Computed values

Within transition-state theory on r2SCAN+rVV10, the reaction O-[C6H12BO2]* + HfCl4 → O-HfCl3* + [C6H12BO2]Cl at a full inhibitor layer of pinacolborane (bound by HBpin + H* → BC6H12O2* + H2; 3.3 per nm²) on a-HfO2 with a surface OH coverage of 6.7 per nm² (supercell area 1.19 nm², p_gas = 10 Pa) (remark: not checked against measurements; a surface atom is drawn up, over an unknown barrier; an unconfirmed saddle; includes a rearrangement of the surface; one patch of a glass that a learned potential made; other bonds change too; the top may be a constrained point on the way into the layer; with estimated vibrations) is found to have an Arrhenius activation energy of the reaction from the adsorbed state at 250 °C of 1.45 eV, a lg(A/s⁻¹) for the forward reaction of the adsorbed reactant, T = 250 °C of 11.4, a log k (base 10, k in s⁻¹) for the surface reaction from the adsorbed state at 250 °C of -2.5, a log k_b (base 10, backward reaction, s⁻¹) at 250 °C of 3.1 and a lg of the reactive collision probability at the surface at 250 °C of -15.9. The reaction O-H* + Y(MeCp)3 → O-Y(MeCp)2* + MeCpH (Y(MeCp)3 = tris(methylcyclopentadienyl)yttrium) at a full inhibitor layer of (dimethylamino)trimethylsilane (bound by SiMe3(NMe2) + H* → SiC3H9* + C2H7N; 2.8 per nm²) on a-SiO2 with a surface OH coverage of 4.1 per nm² (supercell area 1.45 nm², p_gas = 10 Pa) was studied in transition-state theory on r2SCAN+rVV10 (remark: not checked against measurements; a spectator ligand has slipped on or left its metal; one patch of a glass that a learned potential made; the slab has a lower form; with estimated vibrations), where its Arrhenius activation energy of the reaction from the adsorbed state at 250 °C equals 3.11 eV, its lg(A/s⁻¹) for the forward reaction of the adsorbed reactant, T = 250 °C equals 11.6, its log k (base 10, k in s⁻¹) for the surface reaction from the adsorbed state at 250 °C equals -18.4 and its lg of the reactive collision probability at the surface at 250 °C equals -30.3. The reaction MoCl5 → MoCl5* (between the inhibitors) at a full inhibitor layer of FC6H4NH2 (bound by FC6H4NH2 → C6H5NF* + ½ H2; 2.7 per nm²) on clean W(110) (supercell area 1.48 nm², p_gas = 10 Pa) was studied in transition-state theory on rev-vdW-DF2//r2SCAN+rVV10 (remark: not checked against measurements; each molecule is taken to wait as the bound ion; from a constrained structure, not a true saddle; the adsorbed precursor is ionized, so this holds only at about one per cell; the inhibitors move aside, over an unknown barrier; the top may be a constrained point on the way into the layer; with estimated vibrations), where its Arrhenius activation energy of the reaction from the adsorbed state at 400 °C equals 1.77 eV and its log k (base 10, k in s⁻¹) for the surface reaction from the adsorbed state at 400 °C equals -1.5. The reaction Ru(tmm)(CO)3 → Ru(tmm)(CO)2* + CO* (Ru(tmm)(CO)3 = tricarbonyl(trimethylenemethane)ruthenium) on clean Cu(100) (supercell area 1.01 nm², p_gas = 10 Pa) was studied in transition-state theory on r2SCAN+rVV10 (remark: this method missed its lab check on sticking probabilities; a higher saddle may lie on the way; the adsorbed molecule has a nearly broken bond), where its Arrhenius activation energy of the reaction from the adsorbed state at 250 °C equals 0.84 eV, its lg(A/s⁻¹) for the forward reaction of the adsorbed reactant, T = 250 °C equals 12.6, its log k (base 10, k in s⁻¹) for the surface reaction from the adsorbed state at 250 °C equals 4.6 and its log10 of the site-normalized forward reaction rate in s⁻¹ at 250 °C, treating the reaction as irreversible equals 4.0. The reaction [C4H9S]* + GaMe3 → Me* + [C4H9S]GaMe2 (GaMe3 = trimethylgallium) at a full inhibitor layer of butanethiol (bound by BuSH → C4H9S* + ½ H2; 5.6 per nm²) on clean TiN(100) (supercell area 1.78 nm², p_gas = 10 Pa) was studied in transition-state theory on r2SCAN+rVV10 (remark: not checked against measurements; from a constrained structure, not a true saddle; its electronic state is in doubt; the products lie above the transition state; the reference layer relaxed to a lower form; the top may be a constrained point on the way into the layer; with estimated vibrations), where its Arrhenius activation energy of the reaction from the adsorbed state at 250 °C equals 1.87 eV, its lg(A/s⁻¹) for the forward reaction of the adsorbed reactant, T = 250 °C equals 10.6 and its log k (base 10, k in s⁻¹) for the surface reaction from the adsorbed state at 250 °C equals -7.4. Within transition-state theory on optB88-vdW//r2SCAN+rVV10, the reaction CoCp2 → C10H9Co* + H* (by C-H scission; CoCp2 = bis(cyclopentadienyl)cobalt) at a full inhibitor layer of bis(dimethylamino)dimethylsilane (bound by SiMe2(NMe2)2 → SiC6H17N2* + ½ H2; 1.9 per nm²), less one molecule per cell, on bare Ru(0001) (1.57 nm² cell, gas at 10 Pa) (remark: not checked against measurements; with estimated vibrations) is found to have an Arrhenius activation energy of the reaction from the adsorbed state at 250 °C of 0.13 eV, a log k (base 10, k in s⁻¹) for the surface reaction from the adsorbed state at 250 °C of 11.9, a log k_b (base 10, backward reaction, s⁻¹) at 250 °C of 6.0 and a lg of the reactive collision probability at the surface at 250 °C of 0.0.